(0001) surface of α-quartz SiO2 with 9.7 F per nm², etch step (*O)2SiF2 + Cl(g) → (*O)SiClF2 + *O• (Cl• breaking the Si-O back bond, from the Si side), 1.44 nm² surface cell; transition-state theory on HSE06-D3(BJ)//r2SCAN+rVV10 with a ωB97M-V cluster correction (remark: r2SCAN+rVV10 missed its lab check on barriers; semilocal DFT tends to lower or remove radicals' barriers; without the halogen atom's spin-orbit coupling); log10 of the rate per vacant site in s⁻¹ for barrier crossing from the gas phase, 1 Torr and 25 °C -22.2; log10 of the rate per vacant site in s⁻¹ for barrier crossing from the gas phase, 1 Torr and 250 °C -10.7; log10 of the rate per vacant site in s⁻¹ for barrier crossing from the gas phase, 1 Torr and 600 °C -4.5